## the gas-phase reaction Ir(CH2CHCH2)(CO)3 → Ir(CH2CHCH2)(CO)2 + CO
a collision-limit estimate on r²SCAN-D4//PBE0-D3(BJ) with Lindemann falloff results
remark: not checked against measurements
log10(k<sub>max</sub> / s⁻¹) at 300 °C in 100 Pa N<sub>2</sub>, with k<sub>max</sub> an upper bound on the rate constant: 6.1